{"compound": "Si dangling bond with one Ge, one O and one Si neighbour near the interface of HfO2/SiO2 on (001)-oriented Si0.75Ge0.25 strained to Si", "system": "0.6 Å into the Si0.75Ge0.25 from interface 1, the upper (001) face of Si0.75Ge0.25 against SiO2, total charge 0, reaction: Si• + H2S → Si-SH + H", "method": "RPBE", "remark": "one path at one site in one model; the released atom ends up bonded, not free; more than one step, with one saddle converged; not checked against measurements", "Ea,fwd [eV]": 0.16, "reverse reaction barrier [eV]": 0.26}
{"compound": "bare TiN(100)", "system": "ordered monolayer of the thiol C10H5F17S (R-SH → RS* + ½ H2, R = 1H,1H,2H,2H-perfluorodecyl)", "method": "BEEF-vdW on rev-vdW-DF2 geometries", "remark": "this kind of calculation missed its lab check", "most stable coverage by energy per molecule (among 2.8, 3.2 and 3.74) [molecules/nm²]": 2.80}
{"compound": "clean Si(111)-2×2 with adatoms", "system": "reaction PH3(g) → PH2* + H* (dissociative adsorption; PH2 goes to the Si rest atom and H to the Si adatom) at an adatom and the nearest rest atom (bare Si and bare Si), 1.54 nm² cell", "method": "rev-vdW-DF2//r2SCAN+rVV10", "remark": "r2SCAN+rVV10 missed its lab check on barriers; the path was followed in a higher electronic state", "transition-state energy relative to the separated reactants [eV]": -0.31, "activation energy of the reverse reaction [eV]": 1.50}
{"compound": "cleavage of the RuO3F–F bond in gas-phase RuO3F2", "method": "CCSD(T)//ωB97X-D3(BJ)", "remark": "not checked against measurements; some of this molecule's thresholds have a large triples correction", "bond dissociation energy D_0 [eV]": 1.75}
{"compound": "rearranged MoH2F3⁺ → MoH2F2 + F⁺ (gas phase)", "method": "ωB97M-V//ωB97X-D3(BJ)", "remark": "not checked against measurements; a ground state's spin is unsure", "0 K dissociation energy [eV]": 12.97}
{"compound": "amorphous Al2O3 with 7.2 OH per nm²", "system": "N atom (bonded to 2 C and Mo; accepting an H bond from O; one of 2 alike) of intact adsorbed Mo(NMe2)4, coverage 0.90 per nm²", "method": "PBEsol ΔSCF on r2SCAN+rVV10 geometries", "remark": "its lab check passed, but had no case like this; one small patch, and a learned potential made the glass; the surface is metastable, as it has a lower form; at best metastable, as a reacted form is lower", "N 1s XPS binding energy referred to the vacuum level of the surface before adsorption and calibrated to a single measured peak [eV]": 403.52}
{"compound": "a shorted capacitor of polar (Pca21) Hf0.5Zr0.5O2 (111) between Ru(0001) electrodes", "system": "6 cation planes thick, ordered alloy, hcp Ru strained to fit the film, abrupt single-domain model, polarization counted from cubic fluorite, with Si in place of all the outermost cations at its top interface, polarized toward the top interface", "method": "LDA on r2SCAN+rVV10 geometries", "remark": "not checked against measurements; the film became distorted at an interface", "electron barrier shift ΔΦe at the upper interface (nonstoichiometric minus stoichiometric) [eV]": 0.25}
{"compound": "Si-N bond-breaking reaction in wet etching of silicon nitride by aqueous F⁻ (cluster model Si(NH2)2F-NH2)", "system": "with 3 extra explicit water molecules and 1 M etchant, via an associative route", "method": "B3LYP-D4/C-PCM", "remark": "this method missed its lab check; ωB97M-V's Si-N barriers are far below those from measured etch rates", "Gibbs free energy rise ΔG (25 °C, between the two barrier-defining points of ωB97M-V) [kJ/mol]": 90.1}
{"compound": "bare Mo(110)", "system": "N atom (bonded to H, N and C, and to Mo of the surface) of intact adsorbed 1,2,4-triazole, coverage 0.89 per nm²", "method": "PBEsol ΔSCF on r2SCAN+rVV10 geometries", "remark": "its lab check passed, but had no case like this", "N 1s binding energy (referenced to the Fermi level, calibrated to one measured line) [eV]": 400.58}
{"compound": "monoclinic HfO2", "space_group": "P21/c", "system": "interstitial N next to interstitial N, charge +1, spin 1/2, about C1 symmetry, nucleus: O with 1 N at 1.44 Å and 3 Hf at 2.13 to 2.33 Å, 2.17 Å from the atom with the most spin", "method": "HSE", "remark": "this charge is never the stable one", "¹⁷O hyperfine coupling (Axx + Ayy + Azz)/3 [MHz]": -11.9, "anisotropic ¹⁷O hyperfine coupling constant b (A∥ = a + 2b) [MHz]": -19.8, "¹⁷O quadrupole coupling constant [MHz]": -12.4, "η_EFG": 0.15, "spin density integrated over the atom's Voronoi cell [electrons]": 0.094, "site-projected net spin of s character (PAW sphere) [electrons]": 0.002}
{"compound": "zinc-blende GaAs", "space_group": "F-43m", "system": "Pt on Ga's site, net spin 1 μB at charge 0 and 0 μB at charge -1", "method": "HSE", "remark": "the spin is unsure; a lower electronic state was found; from an extrapolated curve; such barriers missed their lab check, and real ones can be far lower", "height of the crossing point above the initial-state minimum in the configuration coordinate diagram, hole capture at q = -1 [eV]": 0.34}
{"compound": "AlMe3 adsorbed on hydroxylated wurtzite ZnO(10-10), with 3.0 terminal OH, 3.0 bridging OH and 3.0 H2O per nm²", "system": "non-dissociative adsorption, θ = 0.75 nm⁻²", "method": "r2SCAN+rVV10", "remark": "a bond of the surface opens", "net atoms-in-molecules (Bader) charge on the adsorbate [e]": 0.01, "vacuum-level change caused by the adsorbate [eV]": 0.87}
{"compound": "Si vacancy on Ni-terminated δ-Ni2Si(100)", "system": "most stable termination, unreconstructed", "method": "r²SCAN", "remark": "not checked against measurements; its lowest form is Ni vacancy plus Ni on Si's site; uses lower magnetic states in which it wasn't relaxed", "effective energy of formation at 300 °C with respect to the bulk stoichiometric crystal [eV]": 1.45}
{"compound": "adsorbed-state dissociation Al(N(CH3)2)I2* → AlI2* + N(CH3)2* on Al3Sc(111) terminated by both Al and Sc", "method": "optB88-vdW//rev-vdW-DF2", "remark": "this method puts whole depositions too far uphill", "reaction energy relative to isolated adsorbed species, without coadsorbate interactions [eV]": 0.46}
{"compound": "strontium-doped HfO2 in the polar Pca2_1 phase, Sr on 3.12% of cation sites with compensating V_O on 1.56% of O sites", "system": "(001) film, +1% biaxial strain, Hf31SrO63 SQS cell, homogeneous polarization switching with polar and spacer layers interchanged", "method": "LDA", "remark": "the same calculation in r2SCAN+rVV10 missed its lab check; real films switch at far lower fields", "intrinsic coercive field from the maximum slope of the switching path, forward [MV/cm]": 21.7, "intrinsic Ec from the steepest slope of the path (backward) [MV/cm]": 15.9}
{"compound": "Ge(100)-(2×1) with every dimer capped by one OH and one H, the OH groups aligned on one side of the row", "system": "Cl atom (in ClMoO2; bonded to Mo) of the adsorbed product of the step O-H* + MoO2Cl2 → O-MoO2Cl* + HCl, surface coverage 0.78 nm⁻²", "method": "HSE06 ΔSCF on r2SCAN+rVV10 geometries", "remark": "not checked against measurements; the product may have lower forms; less sure, as electrons probably drifted into a level that the hole pulls down", "Cl 2p3/2 core-electron binding energy shift (ΔCEBE) relative to Cl bound to Mo in an isolated MoO2Cl2 molecule [eV]": -2.71}
{"compound": "regular network Hf-O bond near the interface of a-SiO2 with an a-HfO2 overlayer", "system": "2.1 Å into the amorphous HfO2 from interface 1, total charge 0, reaction: among the atoms of Hf-O + H2O, a step that breaks Hf-O, Hf-O, Hf-O and O-H and forms Hf-O, Hf-O, Hf-O, Hf-O, Hf-O and O-H", "method": "r2SCAN+rVV10 + transition-state theory with a kT/h prefactor", "remark": "one path at one site in one model; a more direct path may be much lower; not checked against measurements", "lg(kf/s⁻¹), ZPE-corrected, at 125 °C": -14.1, "lg(kf/s⁻¹), ZPE-corrected, at 400 °C": -2.8, "log10 of the reverse-reaction rate per second with zero-point vibrational energy correction, 125 °C": 4.0, "log10 of the reverse-reaction rate per second with zero-point vibrational energy correction, 400 °C": 7.9}
{"compound": "gas-phase EI fragmentation GaH2Cl + e⁻ → [GaHCl]⁺ + H + 2e⁻", "method": "PBE0-D3(BJ)//ωB97X-D3(BJ)", "remark": "not checked against measurements", "Eth (thermochemical, 0 K) [eV]": 10.74}
{"compound": "the gas-phase dissociation AgH → Ag + H", "method": "CCSD(T)//ωB97X-D3(BJ)", "remark": "not checked against measurements", "bond dissociation energy D_0 [eV]": 2.29}
{"compound": "amorphous SiO2 with 4.1 OH per nm², carrying the product of O-H* + Mo(C6H6)2 → O-Mo(C6H6)(C6H6·H)*", "system": "reaction Mo(C6H6)(C6H6·H)* + H2 → Mo(C6H6·H)(H2)* + C6H6 (with further changes of bonds, with the co-reactant's H-H bond parted), 1.45 nm² cell, gas at 10 Pa", "method": "transition-state theory on optB88-vdW//r2SCAN+rVV10", "remark": "not checked against measurements; a lower path may exist; from a constrained structure, not a true saddle; one patch of a glass that a learned potential made; other bonds change too; the precursor's own reaction is doubtful; the slab has a lower form; with estimated vibrations", "base-10 logarithm of the per-site net rate in s⁻¹ at 150 °C, assuming no competing reactions": -9.7, "base-10 logarithm of the per-site net rate in s⁻¹ at 250 °C, assuming no competing reactions": -7.1, "base-10 logarithm of the per-site net rate in s⁻¹ at 350 °C, assuming no competing reactions": -5.4, "base-10 logarithm of the per-site net rate in s⁻¹ at 450 °C, assuming no competing reactions": -4.1}
{"compound": "HfZrO4", "space_group": "Pc", "system": "interstitial O next to interstitial O, polar orthorhombic phase, Hf and Zr in alternate (001) planes, charge -1, spin 1/2, about C1 symmetry, nucleus: O with 1 O at 2.01 Å, 2 Hf at 2.06 to 2.46 Å and 1 Zr at 2.10 Å, part of the defect and with the most spin", "method": "HSE", "remark": "this charge is never the stable one", "smallest-magnitude principal value of the ¹⁷O hyperfine tensor [MHz]": 27.4, "¹⁷O HFC principal value Aii (second largest in magnitude) [MHz]": 28.8, "oxygen-17 hyperfine interaction tensor eigenvalue farthest from zero [MHz]": -244, "core-polarisation term of the isotropic ¹⁷O HFCC [MHz]": 78.4}
{"compound": "amorphous InGaZnO4", "system": "Ga atom (bonded to 5 O at 1.82 to 2.11 Å), defect-free, quenched sample 5", "method": "r2SCAN with semicore states", "remark": "such values missed their lab check; a learned potential made the glass", "C_Q (e²qQ/h) of ⁷¹Ga [MHz]": -19.7}
{"compound": "an isolated pair of neutral Ti and Ag atoms", "system": "lowest electronic state found, relative to the separate atoms", "method": "scalar-relativistic ωB97M-V", "remark": "not checked against measurements", "interatomic potential at 2 Å [eV]": 1.114, "interatomic potential at 2.2 Å [eV]": -0.265, "interatomic potential at 2.4 Å [eV]": -0.897}
{"compound": "short-circuited Pt/PbTiO3/Pt heterostructure (tetragonal P4mm film, all layers (001)-oriented)", "system": "17 cation planes thick, ending in PbO, fcc Pt strained to fit the film, single domain, with Ba in place of all the outermost cations at its top interface", "method": "RPBE on r2SCAN+rVV10 geometries", "remark": "not checked against measurements; carriers spilled into the film in r2SCAN+rVV10, so barriers and fields reflect a pinned band edge, not the interface; an interface reacted", "interface-averaged electron Schottky barrier in the up-polarized state minus that in the down-polarized state [eV]": -0.61}